Simulation summary

When an O vacancy with added N near the interface of monoclinic HfO2(001) on amorphous SiO2 (1.5 Å into the monoclinic HfO2 from interface 1) is calculated with HISS (remark: one site in one model; a metastable level in HSE06; includes a wider rearrangement of the stack; the same calculation in HSE06 missed its lab check), the ε(+5/+4) − E_VBM (monoclinic HfO2) is 1.06 eV, the ε(+2/+1) − E_VBM (monoclinic HfO2) is 2.97 eV and the ε(+1/0) − E_VBM (monoclinic HfO2) is 2.06 eV.